[SevenNet-0 (machine-learned potential)] SrTe3 [No. 113], at a pressure of 2 GPa (remark: doubtful): mean atomic volume = 32 Å³/atom